First-principles data

Crystal	Space group	System	experimental value	Functional	Remark	Result
CsY2TlS4	P-6m2	-	-	HSE06 hybrid DFT	-	cell volume per atom 27.5 Å³ per atom
Fe1 Mo2 Pt9	P4/mmm, #123	-	-	DFT (PBEsol)	doubtful	cell volume per atom 14.8 Å³ per atom
Fe3 Ge2 Zn1	P6/mmm, #191	-	-	PET-OMat-S (machine-learned potential)	-	bulk elastic modulus 123 GPa
wurtzite magnesium telluride	P6₃mc, #186	-4.5% [112̄0] uniaxial strain, lateral dimensions fixed	unstrained MgTe (β, wurtzite, P63mc): band gap = 3.49 eV (direct)	r2SCAN0	-	computed energy gap 4.45 eV
Al2Se3	Pna21	-	Al2Se3 (α): band gap = 3.1 eV	TPSSh	-	computed energy gap 1.87 eV
As3 Co1 La2 Rh4	P4̄m2, #115	-	-	DFT (PBEsol)	-	DOS within ~0.2 eV of EF 0.686 states/eV per atom
ZrPd3Si5	Imm2	-	-	r2SCAN meta-GGA	-	DOS within ~0.2 eV of EF 0.320 states/eV per atom
Mo1 Nb2 Se4 Te2	P3m1, #156	uniaxial [11̄00] strain of -0.5%	-	OFR2	-	DOS within ~0.2 eV of EF 0.793 states/eV per atom
Co1 P4 Rh3 S4	R3, #146	-	-	TASK	-	average electron effective mass 0.65 m₀
Fe8 V1	I4/mmm, #139	-0.75% (001) biaxial strain	-	DFT (PBEsol)	doubtful	unit cell dimension a 8.299 angstrom; unit-cell parameter c 2.864 angstrom; calculated density 8.379 g/cc; average nearest-neighbour interatomic distance 2.419 angstrom; minimum distance from V to its nearest neighbors 2.426 angstrom; maximum first-shell V–neighbour separation r_max 2.426 angstrom
ordered Sc₀.₂₅In₀.₇₅N	P4̄3m, #215	-	-	SG4	-	Voigt-Reuss-Hill Poisson ratio ν_VRH 0.351; polycrystalline longitudinal sound velocity 5.728 km/s; polycrystalline shear wave velocity 2.744 km/s; Debye temperature from elastic constants 371.4 K
ordered Hf₀.₅Ti₀.₅VN₂	Pmm2, #25	+1.6% [001] uniaxial strain, lateral dimensions fixed	-	GFN1-xTB (tight binding)	-	strain-induced change in total energy 2.630 meV atom⁻¹; uniaxial stress (tension positive) 4.512 GPa
Al1 Mg1 Nb1 Ru1	F4̄3m, #216	-	-	DFT-LDA	-	bulk elastic modulus 174 GPa
B1 Rh6 Sc2	Fm3̄m, #225	-	-	DFT-LDA	doubtful: it includes the strain energy of another functional's geometry	enthalpy of formation -0.76 eV per atom
LuFeGe2	Cmcm	-4.5% biaxial strain in the (001) plane	-	HSE06 hybrid DFT	-	computed energy gap 0.00 eV
La5PAs4	Immm	-	-	AM05	-	DOS within ~0.2 eV of EF 0.107 states/eV per atom
Co1 Ir2 Ni3 Pd2 Si4	Amm2, #38	-	-	HSE06 hybrid DFT	doubtful: it includes the strain energy of another functional's geometry	energy per atom referenced to the Fmm2 atomic arrangement 6.209 meV atom⁻¹
MgHgSe2	P-4m2	-	-	DFT (PBEsol)	-	enthalpy of formation -0.70 eV per atom
Cu10AlIn	P-62m	-	-	r2SCAN meta-GGA	-	cell volume per atom 12.5 Å³ per atom
indium nitride (InN)	P6̄m2, #187	-	-	DFT-LDA	-	DOS within ~0.2 eV of EF 0.179 states/eV per atom; mean carrier speed at the Fermi energy 3.951 10⁵ m/s
C5 Nb1 Si3 Ta1	P3m1, #156	-	-	PBEsol+SOC	-	DOS within ~0.2 eV of EF 0.340 states/eV per atom
Zr2AlO	P63/mmc	-	-	MACE-MPA-0 (machine-learned potential)	doubtful: it relaxed to a cell whose proportions differ from the given one's by over 8%	modulus of rigidity (Hill average) 60.55 GPa; aggregate Young's modulus Y (VRH) 158.8 GPa; second-order elastic constant C11 212.4 GPa; second-order elastic constant C12 102.8 GPa; second-order elastic constant C13 115.3 GPa; second-order elastic constant C33 175.3 GPa
Ag1 Ni1 Pt4	P4/mmm, #123	collinear AFM, moments changing sign from one (001) plane to the next	-	DFT (PBEsol)	-	cell volume per atom 14.5 Å³ per atom
Ga1 In1 O6 W1	P3̄1c, #163	-	-	r2SCAN meta-GGA	-	unit cell dimension a 5.080 angstrom; unit-cell parameter c 9.219 angstrom; calculated density 7.486 g/cc; average nearest-neighbour interatomic distance 1.961 angstrom